Computed values

Within r2SCAN, AlN (P63mc) with Sn on 1.39% of the Al sites (6.7×10²⁰ cm⁻³) (periodic array of neutral dopants, at the undoped r2SCAN lattice, no spin-orbit coupling) (remark: not checked against measurements) is found to have a theoretical mean energy of the minority-spin impurity band in the gap (above the valence band edge) of 4.48 eV, a theoretical bottom of the minority-spin impurity band in the gap (above the valence band edge) of 4.30 eV, a theoretical top of the minority-spin impurity band in the gap (above the valence band edge) of 4.54 eV, a filling of the minority-spin impurity band in the gap of 0.0 %, a share on Sn of the minority-spin impurity band in the gap of 30 % and a share on Sn's neighbors of the minority-spin impurity band in the gap of 50 %.
3C-SiC (F-43m) with V on 3.12% of the C sites (1.5×10²¹ cm⁻³) (periodic array of neutral dopants, at the undoped r2SCAN lattice, site symmetry 3m, no spin-orbit coupling) was studied in r2SCAN (remark: not checked against measurements; its carriers are neither clearly free nor bound; the valence band edge is ill-defined), where its theoretical mean energy of the minority-spin impurity band in the gap (above the valence band edge) equals 0.77 eV, its theoretical bottom of the minority-spin impurity band in the gap (above the valence band edge) equals 0.57 eV, its theoretical top of the minority-spin impurity band in the gap (above the valence band edge) equals 0.90 eV, its filling of the minority-spin impurity band in the gap equals 100 %, its share on V of the minority-spin impurity band in the gap equals 42 % and its share on V's neighbors of the minority-spin impurity band in the gap equals 24 %.
Within TASK on r²SCAN+rVV10 geometries, 2H-MoS2 (P63/mmc) substitutionally doped with tin to 7.7×10²⁰ cm⁻³ (4.17% of the molybdenum sites) (no SOC, bulk layered, periodic neutral dopants at the undoped r2SCAN+rVV10 lattice constants, mm2 site) (remark: not checked against measurements; another form is close in energy, and other methods may prefer it; its carriers are neither clearly free nor bound; the valence band edge is ill-defined) is found to have a theoretical mean energy of the minority-spin impurity band in the gap (above the valence band edge) of 0.18 eV, a theoretical bottom of the minority-spin impurity band in the gap (above the valence band edge) of 0.04 eV, a theoretical top of the minority-spin impurity band in the gap (above the valence band edge) of 0.35 eV, a filling of the minority-spin impurity band in the gap of 1 %, a share on Sn of the minority-spin impurity band in the gap of 3 % and a share on Sn's neighbors of the minority-spin impurity band in the gap of 7 %.